At the optB88-vdW level, CsRbK2Pt2Te4 in C2 (+0.5% biaxial strain in the (010) plane) shows a theoretical band gap of 0.87 eV.